Computed values

When vanadium pentoxide (V2O5) (Pnma) is calculated with derived from perturbation theory for the dielectric response (r2SCAN), the maximum principal refractive index n_max is 2.34 and the max. principal BEC of V is 6.29 e. When KTlSb2Te4 (R-3m) is calculated with derived from perturbation theory for the dielectric response (r2SCAN), the maximum principal refractive index n_max is 4.59 and the ⟨Z*⟩(Sb) is 6.13 e. When NaSbTe2 (R-3m) is calculated with derived from perturbation theory for the dielectric response (r2SCAN), the maximum principal refractive index n_max is 4.16 and the ⟨Z*⟩(Sb) is 5.40 e. We ran derived from perturbation theory for the dielectric response (r2SCAN) on Hg2GeSe4 (I-4) and found that its maximum principal refractive index n_max is 3.11 and its ⟨Z*⟩(Ge) is 2.84 e. When triclinic MoO3·H2O is calculated with derived from perturbation theory for the dielectric response (r2SCAN), the maximum principal refractive index n_max is 2.01 and the max. principal BEC of Mo is 7.11 e. We ran derived from perturbation theory for the dielectric response (r2SCAN) on PtRa4Se3 (P4/mmm) and found that its maximum principal refractive index n_max is 2.45 and its ⟨Z*⟩(Pt) is -2.27 e. When InSb2S4I (C2/m) is calculated with derived from perturbation theory for the dielectric response (r2SCAN), the maximum principal refractive index n_max is 3.36 and the ⟨Z*⟩(In) is 3.97 e. We ran derived from perturbation theory for the dielectric response (r2SCAN) on Sc2Pd3Te3 (Imm2) and found that its maximum principal refractive index n_max is 3.91 and its ⟨Z*⟩(Pd) is -1.15 e. When Ba3PtTe2 (Immm) is calculated with derived from perturbation theory for the dielectric response (r2SCAN), the maximum principal refractive index n_max is 2.57 and the ⟨Z*⟩(Pt) is -2.27 e. We ran derived from perturbation theory for the dielectric response (r2SCAN) on zirconium dibromide (ZrBr2) (C2/m) and found that its maximum principal refractive index n_max is 4.57 and its max. principal BEC of Zr is 2.29 e. We ran derived from perturbation theory for the dielectric response (r2SCAN) on ε-indium sulfide and found that its maximum principal refractive index n_max is 2.80 and its ⟨Z*⟩(In) is 3.85 e. When MoBi2O6 (Aea2) is calculated with derived from perturbation theory for the dielectric response (r2SCAN), the maximum principal refractive index n_max is 2.47 and the max. principal BEC of Mo is 7.92 e.